DFT results

tetragonal potassium scandium chloride K2ScCl5 in P4/mmm by PBEsol => formation enthalpy -2.10 eV per atom
Ga3AlBAs5 in Imm2 by rev-vdW-DF2 => formation enthalpy -0.17 eV per atom
monoclinic scandium vanadium carbide Sc2VC2 in C2/c by MACE-MPA-0 (machine-learned potential) => G_VRH 82.85 GPa, polycrystalline Young's modulus (Hill) 206.5 GPa, VRH Poisson's ratio 0.246, isotropic aggregate VP 7.800 km/s, aggregate shear-wave velocity VS 4.527 km/s, Debye temperature from elastic constants 627.4 K
tetragonal TaRh2Ga intermetallic in I4/mmm, on the lattice of HfRh2Ga by PBEsol => theoretical band gap Eg 0.00 eV